Relaxed structures from a DFT study of Cr on La's site in La2O3 (P-3m1)

They can include metastable forms and reference structures, such as a clean host or a free molecule. Learned potentials proposed many of the starting structures, and made any amorphous part.

A periodic cell (CrLa47O72, charge -3, net moment 4 μB), relaxed in HSE06:
120
Lattice="0 13.6321 0 11.8057 -6.816 0 0 -6.816 -12.254" pbc="T T T"
O 4.099 -6.918 -12.174
O 7.913 -6.808 -12.236
O 5.929 -3.399 -12.21
O 1.932 -3.037 -12.155
O 3.928 0.035 -12.246
O 7.807 -0.034 -12.197
O 11.529 -0.112 -12.135
La 1.962 5.746 -10.857
La 11.8 -11.321 -10.806
La 5.873 -7.953 -10.761
La 9.819 -7.95 -10.759
La 3.939 -4.516 -10.816
La 7.876 -4.548 -10.743
La 5.927 -1.152 -10.731
La 1.966 -1.119 -10.707
La 9.852 -1.117 -10.735
La 7.846 2.237 -10.734
La 0.012 2.276 -10.716
La 3.92 2.264 -10.717
O 1.966 -5.61 -10.197
O 7.85 -9.126 -10.136
O 11.78 -9.045 -10.058
O 5.901 -5.666 -10.103
O 9.853 -5.681 -10.073
O 3.951 -2.262 -10.058
O 7.878 -2.305 -10.063
O 1.961 1.183 -10.061
O 9.825 1.174 -10.064
O 0.035 4.537 -10.091
O 3.899 4.525 -10.107
O 5.883 1.129 -10.045
O 1.978 5.795 -8.454
O 9.753 -7.985 -8.381
O -0.001 -4.521 -8.359
O 3.943 -4.548 -8.354
O 5.886 -7.947 -8.333
O 7.859 -4.556 -8.295
O 5.958 -1.163 -8.325
O 9.841 -1.116 -8.278
O 7.868 2.265 -8.292
O 1.977 -1.099 -8.205
O -0.001 2.283 -8.223
O 3.92 2.265 -8.217
La 5.893 -5.679 -7.671
La 9.861 1.156 -7.659
La 7.823 4.535 -7.675
La 0.072 4.608 -7.679
La 3.867 4.576 -7.67
La 1.954 8.012 -7.71
La 11.767 -9.044 -7.642
La 9.829 -5.734 -7.644
La 3.968 -2.268 -7.631
La 7.891 -2.287 -7.639
La 5.903 1.1 -7.61
La 1.949 1.162 -7.541
O 11.467 -6.979 -6.273
O 1.952 3.825 -6.309
O 7.832 -6.861 -6.153
O 4.217 -0.157 -6.165
O 0.045 6.89 -6.193
O 1.995 -3.463 -6.147
O 5.899 -3.461 -6.144
O 9.795 -3.408 -6.065
O 7.898 0.003 -6.111
O 5.963 3.416 -6.104
O 9.865 3.417 -6.126
O 3.931 6.809 -6.132
O 1.891 1.212 -5.068
La 1.985 5.714 -4.651
La 9.838 -7.969 -4.637
La 3.944 -4.579 -4.623
La 7.857 -4.555 -4.605
La 11.707 -4.477 -4.636
La 5.859 -1.109 -4.554
La 9.817 -1.126 -4.613
La 7.907 2.282 -4.614
La 5.893 5.632 -4.607
La 0.037 9.13 -4.616
La 2.058 -1.078 -4.529
La 3.956 2.193 -4.522
O 9.811 -5.707 -3.994
O 0.047 -2.226 -3.952
O 9.877 1.141 -3.963
O 0.006 4.602 -4.015
O 5.912 7.915 -3.951
O 1.966 7.991 -3.951
O 3.94 -2.367 -3.949
O 7.889 -2.296 -3.945
O 5.999 1.176 -3.936
O 3.92 4.501 -3.946
O 7.854 4.531 -3.941
O 11.735 -4.483 -2.312
O 7.898 -4.581 -2.154
O 9.865 -1.138 -2.168
O 7.899 2.268 -2.153
O 1.973 5.727 -2.217
O 5.887 5.657 -2.16
O 9.816 5.667 -2.19
O 0.004 9.125 -2.186
O 3.954 9.066 -2.174
O 6.01 -1.202 -2.12
O 1.938 -1.111 -2.073
O 3.92 2.302 -2.061
Cr 2.794 0.672 -1.888
La 0.07 4.499 -1.553
La 9.946 -5.691 -1.547
La 3.975 -2.271 -1.532
La 7.938 -2.319 -1.514
La 5.917 1.083 -1.528
La 9.875 1.141 -1.513
La 7.863 4.533 -1.511
La 3.874 4.552 -1.506
La 11.797 4.586 -1.51
La 5.905 7.934 -1.507
La 1.965 7.983 -1.509
O 9.906 -3.425 -0.009
O 9.829 3.394 0.001
O 0.002 6.91 -0.001
O 1.974 10.2 -0.022
O 5.896 10.154 0

A periodic cell (CrLa47O72, charge -1, net moment 4 μB), relaxed in HSE06:
120
Lattice="0 13.6321 0 11.8057 -6.816 0 0 -6.816 -12.254" pbc="T T T"
O 7.882 -6.836 -12.252
O 9.813 -10.208 -12.185
O 11.777 -6.768 -12.223
O 9.803 -3.434 -12.235
O 7.828 -0.031 -12.234
O 1.98 -3.109 -12.108
O 11.554 -0.204 -12.114
La 11.792 -11.349 -10.794
La 5.926 -7.966 -10.751
La 3.855 -4.506 -10.842
La 1.881 5.705 -10.823
La 9.842 -7.949 -10.717
La 11.787 -4.556 -10.724
La 7.851 -4.543 -10.741
La 1.965 -1.135 -10.729
La 5.912 -1.125 -10.731
La 9.834 -1.144 -10.72
La 3.921 2.289 -10.747
La 7.879 2.279 -10.73
O 5.839 -5.688 -10.169
O 3.908 4.6 -10.161
O 7.863 -9.074 -10.055
O 1.936 -5.678 -10.139
O 3.966 -2.267 -10.071
O 1.967 1.181 -10.066
O 5.897 1.154 -10.082
O 9.826 1.159 -10.059
O 11.776 -9.089 -10.049
O 9.814 -5.68 -10.048
O 7.833 -2.3 -10.046
O 11.803 -2.307 -10.034
O 3.902 -4.545 -8.358
O 5.892 -7.949 -8.329
O 7.831 -4.571 -8.306
O 11.788 -4.56 -8.267
O 0.002 -4.544 -8.324
O 1.973 -1.138 -8.279
O 5.901 -1.115 -8.277
O 9.835 -1.136 -8.255
O 3.942 2.309 -8.328
O 7.868 2.284 -8.281
O 1.944 5.681 -8.316
O 9.841 -7.944 -8.24
La 5.852 -5.673 -7.689
La 3.942 -2.286 -7.663
La 3.913 4.565 -7.687
La 1.955 7.951 -7.68
La 9.815 -5.658 -7.618
La 0.012 -2.284 -7.646
La 7.859 -2.289 -7.632
La 11.796 -2.29 -7.63
La 1.974 1.149 -7.636
La 9.844 1.144 -7.648
La 5.892 1.153 -7.647
La 7.856 4.555 -7.629
O 5.865 -3.429 -6.159
O 9.762 -3.419 -6.161
O 3.937 6.829 -6.161
O 7.843 -6.829 -6.12
O 1.975 -3.428 -6.137
O 0.102 0.008 -6.057
O 7.854 0.008 -6.094
O 3.939 0.051 -6.125
O 2.022 3.354 -6.118
O 5.896 3.424 -6.136
O 9.853 3.382 -6.113
O 0.019 6.832 -6.123
La 9.841 -7.978 -4.619
La 7.886 -4.568 -4.606
La 3.943 -4.54 -4.618
La 9.847 -1.158 -4.61
La 1.968 -1.135 -4.615
La 5.913 -1.121 -4.607
La 3.948 2.29 -4.613
La 7.89 2.254 -4.614
La 1.968 5.694 -4.622
La 5.905 5.68 -4.617
La 0.007 9.081 -4.61
La 0.073 2.209 -4.478
O 9.85 -5.714 -3.987
O 3.948 -2.272 -3.96
O 7.87 -2.288 -3.967
O 9.851 1.113 -3.959
O 0.024 4.528 -4.004
O 7.861 4.53 -3.975
O 3.93 4.552 -3.959
O 1.979 7.962 -3.958
O 5.904 7.951 -3.954
O 0.015 11.358 -3.964
O 5.913 1.144 -3.944
O 2.073 1.089 -3.822
O 7.891 -4.569 -2.165
O 11.679 -4.486 -2.153
O 9.861 -1.157 -2.179
O 5.935 -1.143 -2.176
O 7.894 2.264 -2.182
O 11.804 2.279 -2.176
O 1.961 5.706 -2.207
O 5.892 5.677 -2.18
O 9.82 5.651 -2.215
O 3.944 9.087 -2.172
O 1.974 -1.129 -2.139
O 3.938 2.279 -2.123
Cr 2.728 0.706 -1.916
La 9.883 -5.719 -1.514
La 3.957 -2.279 -1.525
La 7.897 -2.293 -1.524
La 5.932 1.137 -1.518
La 9.86 1.123 -1.514
La 0.04 4.502 -1.52
La 3.9 4.54 -1.52
La 7.856 4.533 -1.52
La 5.91 7.935 -1.515
La 1.969 7.966 -1.516
La 0.002 11.393 -1.519
O 3.843 0.059 -0.244
O 5.928 -3.384 -0.001
O 5.924 3.424 -0.027
O 3.93 6.854 -0.007
O 1.946 10.227 -0.016

A periodic cell (CrLa47O72, net moment 3 μB), relaxed in HSE06:
120
Lattice="0 13.6321 0 11.8057 -6.816 0 0 -6.816 -12.254" pbc="T T T"
O 9.839 -3.393 -12.252
O 7.867 -6.834 -12.235
O 1.963 -3.089 -12.199
O 11.531 -0.137 -12.193
O 3.938 -0.012 -12.248
O 5.916 3.398 -12.23
O 4.223 -6.978 -12.133
La 3.94 -4.564 -10.776
La 0.002 -4.541 -10.788
La 11.775 -4.51 -10.754
La 1.972 -1.132 -10.755
La 1.983 5.7 -10.791
La 5.912 -7.959 -10.729
La 9.847 -7.946 -10.75
La 7.859 -4.57 -10.738
La 5.879 -1.135 -10.743
La 9.83 -1.13 -10.747
La 3.969 2.288 -10.745
La 7.875 2.252 -10.735
O 1.963 -5.667 -10.151
O 7.929 -9.129 -10.084
O 11.783 -9.09 -10.074
O 9.835 -5.676 -10.097
O 3.956 -2.293 -10.062
O 7.814 -2.309 -10.102
O 5.909 1.127 -10.082
O 1.961 1.214 -10.131
O 9.837 1.165 -10.055
O 0.021 4.547 -10.072
O 3.915 4.521 -10.056
O 5.912 -5.659 -10.035
O 5.919 -7.963 -8.257
O 9.83 -7.943 -8.308
O 3.923 -4.563 -8.295
O 0.012 -4.545 -8.317
O 7.872 -4.548 -8.282
O 11.787 -4.532 -8.31
O 1.973 -1.113 -8.294
O 5.903 -1.136 -8.291
O 9.817 -1.134 -8.276
O 3.948 2.261 -8.299
O 7.869 2.265 -8.27
O 1.972 5.715 -8.332
La 11.801 -9.084 -7.671
La 9.835 -5.687 -7.653
La 3.935 -2.288 -7.667
La 7.86 -2.282 -7.655
La 1.955 1.164 -7.7
La 3.916 4.549 -7.661
La 0.016 4.57 -7.675
La 1.957 7.957 -7.664
La 5.898 -5.683 -7.636
La 5.909 1.128 -7.643
La 9.857 1.145 -7.648
La 7.888 4.538 -7.646
O 11.784 -6.799 -6.157
O 1.961 3.436 -6.188
O 7.905 -6.814 -6.094
O 1.964 -3.366 -6.12
O 5.883 -3.405 -6.109
O 9.853 -3.427 -6.102
O 3.932 0.016 -6.107
O 7.836 -0.002 -6.076
O 5.872 3.365 -6.085
O 9.878 3.439 -6.118
O 0.017 6.82 -6.132
O 3.912 6.782 -6.089
La 11.744 -4.503 -4.708
La 1.984 -1.136 -4.701
La 3.961 2.262 -4.689
La 9.834 -7.948 -4.62
La 7.871 -4.565 -4.592
La 3.937 -4.528 -4.587
La 5.912 -1.144 -4.616
La 9.839 -1.13 -4.6
La 7.849 2.252 -4.586
La 1.973 5.698 -4.621
La 5.878 5.657 -4.589
La 0 9.128 -4.59
O 1.92 1.173 -4.09
O 7.885 -2.289 -3.959
O 9.845 1.148 -3.95
O -0.001 4.527 -3.954
O 7.857 4.53 -3.961
O 1.962 7.981 -3.954
O 9.866 -5.66 -3.94
O 0.061 -2.219 -3.931
O 3.894 -2.25 -3.944
O 5.864 1.147 -3.928
O 3.922 4.474 -3.929
O 5.892 7.937 -3.945
O 7.883 -4.566 -2.159
O 5.931 -1.161 -2.213
O 9.853 -1.141 -2.167
O 2.035 -0.743 -2.167
Cr 1.915 1.174 -2.23
O 3.638 2.026 -2.161
O 0.238 2.145 -2.189
O 7.842 2.253 -2.151
O 5.87 5.647 -2.157
O 1.974 5.717 -2.219
O 9.813 5.667 -2.22
O 0.001 9.14 -2.156
O 3.935 9.12 -2.15
La 9.898 -5.703 -1.512
La 7.884 -2.287 -1.527
La 3.92 -2.182 -1.513
La 5.821 1.093 -1.503
La 9.844 1.144 -1.518
La 0.052 4.518 -1.518
La 3.861 4.472 -1.509
La 7.864 4.534 -1.532
La 5.896 7.938 -1.514
La 1.961 7.973 -1.529
La 0.028 11.467 -1.512
O 9.948 -3.472 -0.076
O 5.754 3.311 -0.074
O 1.964 10.418 -0.101
O 0.001 6.821 -0.029
O 7.874 6.803 -0.002

A periodic cell (CrLa47O72, charge +2, net moment 1 μB), relaxed in HSE06:
120
Lattice="0 13.6321 0 11.8057 -6.816 0 0 -6.816 -12.254" pbc="T T T"
O 4.279 -6.984 -12.195
O 1.966 -3.017 -12.205
O 11.464 -0.175 -12.174
La 9.867 -7.951 -10.759
La 0 -4.568 -10.789
La 3.932 -4.562 -10.789
La 5.881 -1.133 -10.759
La 1.955 5.69 -10.805
La 5.919 -7.949 -10.727
La 7.844 -4.571 -10.725
La 11.764 -4.516 -10.747
La 1.962 -1.14 -10.744
La 9.818 -1.131 -10.723
La 7.903 2.244 -10.734
La 3.972 2.305 -10.749
O 1.968 -5.682 -10.168
O 1.968 1.225 -10.171
O 7.94 -9.13 -10.131
O 11.77 -9.117 -10.073
O 9.819 -5.68 -10.125
O 3.969 -2.295 -10.08
O 7.8 -2.319 -10.124
O 5.917 1.139 -10.137
O 0.011 4.53 -10.067
O 3.914 4.536 -10.08
O 5.906 -5.652 -10.033
O 9.835 1.164 -10.026
O 5.937 -7.961 -8.252
O 9.833 -7.943 -8.332
O 0.021 -4.574 -8.296
O 3.914 -4.572 -8.302
O 11.785 -4.55 -8.319
O 7.863 -4.539 -8.273
O 1.964 -1.12 -8.274
O 5.91 -1.127 -8.342
O 3.954 2.272 -8.323
O 7.875 2.279 -8.283
O 1.962 5.699 -8.343
O 9.797 -1.144 -8.237
La 11.78 -9.116 -7.698
La 9.817 -5.693 -7.667
La 3.96 -2.295 -7.7
La 5.923 1.121 -7.678
La 1.968 1.164 -7.74
La 7.908 4.542 -7.656
La 0.005 4.565 -7.683
La 3.921 4.572 -7.695
La 1.968 7.928 -7.669
La 5.885 -5.677 -7.632
La 7.828 -2.275 -7.649
La 9.85 1.145 -7.629
O 1.974 3.378 -6.163
O 7.963 -6.8 -6.084
O 9.91 -3.481 -6.079
O 5.829 -3.35 -6.129
O 1.972 -3.325 -6.097
O -0.001 0.024 -6.115
O 3.95 0.025 -6.132
O 7.75 0.032 -6.079
O 5.825 3.334 -6.084
O 9.895 3.451 -6.134
O 0.03 6.758 -6.1
O 3.909 6.753 -6.111
La 1.957 -1.221 -4.859
La 11.74 -4.518 -4.788
La 4.006 2.317 -4.825
La 9.842 -7.949 -4.618
La 7.906 -4.577 -4.584
La 3.937 -4.501 -4.58
La 9.868 -1.158 -4.588
La 5.887 -1.12 -4.615
La 7.83 2.234 -4.58
La 11.8 2.299 -4.584
La 1.968 5.689 -4.619
La 5.875 5.668 -4.589
O 1.988 1.115 -4.075
O 7.891 -2.293 -3.99
O 9.837 1.126 -3.973
O 7.843 4.519 -3.987
O 1.971 7.989 -3.972
O 5.898 7.952 -3.972
O 9.923 -5.641 -3.885
O 0.096 -2.221 -3.894
O 3.822 -2.204 -3.878
O 5.792 1.193 -3.86
O 3.932 4.449 -3.895
O 0.008 4.452 -3.906
Cr 1.983 1.128 -2.347
O 7.886 -4.568 -2.164
O 5.957 -1.171 -2.241
O 9.858 -1.154 -2.167
O 7.866 2.247 -2.164
O 11.793 2.284 -2.163
O 9.784 5.643 -2.242
O 1.964 5.748 -2.24
O 5.891 5.678 -2.167
O 3.946 9.109 -2.159
O 0.508 1.982 -2.11
O 1.916 -0.5 -2.019
O 3.365 2.007 -2.046
La 7.89 -2.297 -1.557
La 7.85 4.521 -1.555
La 9.861 -5.757 -1.468
La 4.004 -2.233 -1.458
La 5.908 1.057 -1.45
La 9.839 1.122 -1.528
La 0.077 4.552 -1.478
La 3.868 4.593 -1.466
La 11.73 4.573 -1.465
La 1.968 7.984 -1.544
La 5.907 7.951 -1.528
O 1.962 10.471 -0.151
O 10.022 -3.538 -0.12
O 5.842 -3.367 -0.054
O 5.716 3.284 -0.131
O 3.937 6.744 -0.058
O 11.796 -0.072 -0.039
O 7.802 0.025 -0.043
O 9.896 3.442 -0.049
O 7.94 6.836 -0.029

A periodic cell (CrLa47O72, charge +3), relaxed in HSE06:
120
Lattice="0 13.6321 0 11.8057 -6.816 0 0 -6.816 -12.254" pbc="T T T"
O 4.306 -6.988 -12.187
O 1.968 -2.992 -12.222
O 11.435 -0.172 -12.187
La 11.8 -11.396 -10.791
La 9.86 -7.948 -10.755
La 3.942 -4.58 -10.791
La 5.881 -1.132 -10.755
La 1.968 5.686 -10.811
La 5.929 -7.947 -10.713
La 7.841 -4.56 -10.72
La 11.764 -4.514 -10.741
La 1.968 -1.147 -10.729
La 9.812 -1.131 -10.713
La 3.977 2.302 -10.741
La 7.9 2.256 -10.72
O 1.968 -5.687 -10.178
O 1.968 1.218 -10.175
O 7.944 -9.126 -10.118
O 11.769 -9.123 -10.083
O 9.817 -5.677 -10.129
O 3.972 -2.307 -10.083
O 7.797 -2.31 -10.118
O 5.924 1.139 -10.129
O 0.012 4.535 -10.079
O 3.924 4.535 -10.079
O 5.914 -5.652 -10.021
O 9.828 1.164 -10.021
O 1.968 5.692 -8.353
O 9.84 -7.941 -8.337
O 0.021 -4.589 -8.298
O 3.914 -4.588 -8.298
O 7.862 -4.528 -8.267
O 11.783 -4.544 -8.313
O 1.968 -1.134 -8.252
O 5.901 -1.125 -8.337
O 3.958 2.272 -8.313
O 7.879 2.288 -8.267
O 5.948 -7.958 -8.233
O 9.794 -1.142 -8.233
La 1.968 1.162 -7.752
La 11.77 -9.135 -7.713
La 9.806 -5.696 -7.684
La 3.971 -2.319 -7.713
La 5.935 1.12 -7.684
La 0.006 4.582 -7.699
La 3.93 4.582 -7.7
La 1.968 7.915 -7.667
La 5.892 -5.674 -7.621
La 7.821 -2.266 -7.639
La 9.849 1.142 -7.621
La 7.92 4.55 -7.639
O 8.007 -6.779 -6.081
O 9.927 -3.483 -6.074
O 1.968 -3.339 -6.093
O 5.815 -3.345 -6.133
O 0.026 0.05 -6.097
O 3.909 0.05 -6.097
O 7.734 0.037 -6.081
O 1.968 3.34 -6.137
O 5.815 3.333 -6.074
O 9.926 3.471 -6.133
O 0.038 6.719 -6.095
O 3.897 6.719 -6.095
La 11.712 -4.496 -4.882
La 1.968 -1.253 -4.945
La 4.029 2.32 -4.882
La 9.858 -7.937 -4.605
La 7.912 -4.586 -4.574
La 3.937 -4.503 -4.572
La 9.88 -1.158 -4.576
La 5.883 -1.121 -4.605
La 7.829 2.23 -4.574
La 11.804 2.313 -4.572
La 1.968 5.68 -4.601
La 5.861 5.658 -4.576
O 7.898 -2.297 -3.999
O 1.968 1.107 -3.96
O 9.842 1.13 -3.983
O 7.843 4.52 -3.999
O 5.899 7.946 -3.983
O 1.968 7.992 -3.97
O 0.135 -2.19 -3.865
O 3.8 -2.19 -3.865
O 0.012 4.407 -3.859
O 3.923 4.407 -3.859
O 9.969 -5.617 -3.844
O 5.773 1.199 -3.844
Cr 1.968 1.136 -2.302
O 7.869 -4.571 -2.171
O 5.969 -1.182 -2.242
O 9.853 -1.137 -2.168
O 7.873 2.245 -2.171
O 11.788 2.29 -2.161
O 9.772 5.634 -2.242
O 5.888 5.679 -2.168
O 1.968 5.768 -2.233
O 3.953 9.106 -2.161
O 0.616 1.925 -1.886
O 3.319 1.925 -1.886
O 1.968 -0.408 -1.825
La 7.901 -2.303 -1.56
La 7.84 4.513 -1.56
La 9.838 1.131 -1.526
La 5.903 7.947 -1.526
La 1.968 8.001 -1.541
La 9.798 -5.776 -1.433
La 4.035 -2.254 -1.441
La 5.943 1.04 -1.433
La 0.067 4.62 -1.439
La 3.869 4.62 -1.439
La 11.706 4.562 -1.441
O 1.968 10.472 -0.156
O 10.016 -3.54 -0.131
O 5.844 -3.372 -0.053
O 11.793 -0.077 -0.053
O 5.726 3.276 -0.131
O 9.898 3.444 -0.053
O 3.949 6.739 -0.053
O 7.803 0.026 -0.044
O 7.938 6.842 -0.044

A periodic cell (CrLa47O72, charge +4, net moment 1 μB), relaxed in HSE06:
120
Lattice="0 13.6321 0 11.8057 -6.816 0 0 -6.816 -12.254" pbc="T T T"
O 4.326 -6.947 -12.148
O 1.973 -3.25 -12.149
O 11.416 -0.132 -12.148
La 11.764 -11.471 -10.765
La 9.878 -7.96 -10.755
La 3.979 -4.656 -10.765
La 5.864 -1.144 -10.756
La 1.968 5.675 -10.792
La 5.949 -7.95 -10.7
La 7.863 -4.561 -10.709
La 11.758 -4.497 -10.737
La 1.967 -1.061 -10.715
La 9.794 -1.133 -10.7
La 3.984 2.319 -10.738
La 7.88 2.255 -10.709
O 1.968 -5.707 -10.155
O 1.968 1.195 -10.186
O 7.961 -9.128 -10.109
O 9.832 -5.682 -10.126
O 0.032 -2.33 -10.147
O 3.903 -2.33 -10.149
O 7.781 -2.311 -10.109
O 5.91 1.134 -10.126
O -0.001 4.541 -10.076
O 3.938 4.541 -10.076
O 5.951 -5.665 -9.998
O 9.792 1.152 -9.998
O 9.882 -7.953 -8.351
O 5.859 -1.137 -8.351
O 0.01 -4.608 -8.301
O 3.927 -4.609 -8.301
O 7.88 -4.526 -8.252
O 11.792 -4.537 -8.313
O 1.968 -1.107 -8.318
O 3.95 2.279 -8.314
O 7.862 2.289 -8.252
O 1.968 5.675 -8.343
O 5.962 -7.962 -8.217
O 9.78 -1.146 -8.217
La 11.796 -9.157 -7.732
La 9.821 -5.7 -7.682
La 3.945 -2.342 -7.733
La 11.8 -2.23 -7.69
La 5.921 1.115 -7.682
La 1.968 1.17 -7.728
La 3.942 4.586 -7.689
La 1.968 7.894 -7.656
La 5.912 -5.676 -7.602
La 7.797 -2.263 -7.637
La 9.831 1.14 -7.602
La 7.945 4.552 -7.637
O 8.021 -6.787 -6.083
O 9.934 -3.485 -6.059
O 1.969 -3.309 -6.12
O 5.787 -3.332 -6.138
O 7.721 0.028 -6.084
O 0.067 0.065 -6.087
O 3.869 0.066 -6.087
O 1.969 3.336 -6.096
O 5.808 3.33 -6.059
O 9.954 3.484 -6.138
O 0.043 6.713 -6.09
O 3.894 6.713 -6.089
La 11.716 -4.49 -4.872
La 1.968 -1.236 -4.926
La 4.026 2.325 -4.871
La 9.872 -7.94 -4.597
La 7.929 -4.579 -4.573
La 3.941 -4.501 -4.564
La 5.87 -1.124 -4.597
La 9.859 -1.146 -4.602
La 7.814 2.237 -4.573
La 11.801 2.315 -4.564
La 1.969 5.668 -4.578
La 5.884 5.671 -4.602
O 7.886 -2.291 -3.999
O 9.838 1.141 -3.992
O 7.857 4.525 -4
O 5.905 7.958 -3.991
O 1.967 1.121 -3.89
O 1.968 7.972 -3.949
O 9.978 -5.618 -3.835
O 11.794 -2.388 -3.848
O 0.146 -2.19 -3.84
O 3.79 -2.189 -3.84
O 5.766 1.197 -3.835
O 3.949 4.428 -3.848
O 7.871 -4.562 -2.173
O 5.955 -1.182 -2.229
O 9.838 -1.122 -2.181
Cr 1.969 1.179 -2.237
O 7.872 2.254 -2.174
O 9.788 5.635 -2.229
O 1.968 5.704 -2.162
O 5.905 5.694 -2.181
O 11.79 2.291 -2.149
O 3.952 9.108 -2.149
O 0.62 1.982 -1.821
O 3.321 1.98 -1.827
O 1.969 -0.354 -1.732
La 7.884 -2.298 -1.556
La 7.859 4.518 -1.556
La 11.769 -2.166 -1.474
La 9.827 1.151 -1.525
La 3.973 4.65 -1.474
La 1.969 7.987 -1.538
La 5.916 7.967 -1.525
La 9.792 -5.772 -1.426
La 4.029 -2.255 -1.43
La 5.951 1.044 -1.427
La 11.713 4.561 -1.43
O 10.007 -3.517 -0.144
O 11.794 -0.092 -0.056
O 5.737 3.299 -0.144
O 3.948 6.725 -0.057
O 1.968 10.466 -0.136
O 5.85 -3.378 -0.046
O 7.815 0.027 -0.048
O 9.893 3.438 -0.046
O 7.928 6.844 -0.047

A periodic cell (CrLa47O72, charge +3), relaxed in HSE06:
120
Lattice="0 13.6321 0 11.8057 -6.816 0 0 -6.816 -12.254" pbc="T T T"
O 4.307 -6.987 -12.179
O 1.968 -2.991 -12.213
O 11.435 -0.171 -12.179
La 11.8 -11.395 -10.783
La 3.942 -4.579 -10.783
La 1.968 5.686 -10.803
La 5.93 -7.946 -10.705
La 9.861 -7.948 -10.747
La 7.841 -4.559 -10.712
La 11.765 -4.513 -10.733
La 1.968 -1.146 -10.721
La 5.881 -1.132 -10.747
La 9.812 -1.13 -10.705
La 3.977 2.303 -10.733
La 7.901 2.257 -10.712
O 1.968 -5.686 -10.17
O 1.968 1.219 -10.167
O 7.944 -9.126 -10.109
O 11.769 -9.123 -10.075
O 9.818 -5.676 -10.121
O 3.972 -2.307 -10.076
O 7.798 -2.31 -10.109
O 5.924 1.14 -10.121
O 0.012 4.535 -10.072
O 3.924 4.536 -10.071
O 5.914 -5.652 -10.013
O 9.828 1.164 -10.013
O 9.841 -7.941 -8.329
O 0.022 -4.588 -8.29
O 3.915 -4.588 -8.29
O 7.862 -4.527 -8.259
O 11.784 -4.543 -8.306
O 5.901 -1.125 -8.329
O 3.958 2.273 -8.305
O 7.88 2.289 -8.259
O 1.968 5.692 -8.345
O 5.948 -7.958 -8.225
O 1.968 -1.134 -8.245
O 9.794 -1.142 -8.225
La 11.77 -9.135 -7.705
La 9.806 -5.695 -7.676
La 3.972 -2.319 -7.705
La 5.936 1.121 -7.676
La 1.968 1.163 -7.745
La 0.006 4.582 -7.692
La 3.93 4.582 -7.692
La 1.968 7.915 -7.659
La 5.892 -5.673 -7.613
La 7.821 -2.265 -7.631
La 9.849 1.143 -7.613
La 7.921 4.551 -7.631
O 8.007 -6.779 -6.073
O 9.928 -3.483 -6.066
O 1.968 -3.338 -6.085
O 5.815 -3.344 -6.125
O 7.735 0.037 -6.073
O 0.027 0.05 -6.089
O 3.909 0.05 -6.089
O 1.968 3.34 -6.129
O 5.815 3.333 -6.066
O 9.927 3.472 -6.125
O 0.039 6.719 -6.087
O 3.898 6.719 -6.087
La 11.713 -4.496 -4.874
La 1.968 -1.253 -4.937
La 4.029 2.32 -4.874
La 9.859 -7.936 -4.597
La 7.913 -4.585 -4.567
La 3.938 -4.502 -4.564
La 9.881 -1.158 -4.568
La 5.883 -1.12 -4.597
La 7.829 2.231 -4.567
La 11.804 2.314 -4.564
La 1.968 5.681 -4.593
La 5.861 5.658 -4.568
O 7.898 -2.296 -3.992
O 1.969 1.107 -3.952
O 9.843 1.13 -3.975
O 7.844 4.52 -3.992
O 5.899 7.946 -3.975
O 1.968 7.993 -3.962
O 0.135 -2.189 -3.857
O 3.801 -2.189 -3.857
O 0.013 4.407 -3.851
O 3.923 4.407 -3.851
O 9.969 -5.617 -3.836
O 5.773 1.199 -3.837
Cr 1.968 1.137 -2.294
O 7.869 -4.571 -2.163
O 5.97 -1.182 -2.235
O 9.853 -1.137 -2.16
O 7.873 2.245 -2.163
O 11.789 2.291 -2.153
O 9.772 5.634 -2.235
O 5.889 5.679 -2.161
O 1.968 5.769 -2.225
O 3.953 9.107 -2.153
O 0.616 1.926 -1.878
O 3.32 1.926 -1.877
O 1.968 -0.408 -1.816
La 7.901 -2.303 -1.553
La 7.84 4.513 -1.553
La 9.839 1.131 -1.518
La 5.903 7.947 -1.518
La 1.968 8.002 -1.533
La 9.798 -5.776 -1.425
La 4.036 -2.254 -1.433
La 5.944 1.04 -1.425
La 0.067 4.621 -1.431
La 3.869 4.621 -1.431
La 11.706 4.562 -1.433
O 10.016 -3.54 -0.123
O 5.727 3.276 -0.123
O 1.968 10.472 -0.148
O 5.844 -3.371 -0.045
O 11.793 -0.076 -0.045
O 7.804 0.026 -0.036
O 9.898 3.445 -0.045
O 3.949 6.74 -0.045
O 7.938 6.842 -0.036
